[DFT-LDA] ZrTiGe₂O₈ (Immm): energy of mixing from TiGeO4 and ZrGeO4 in the Cmmm structure = 6.422 meV/atom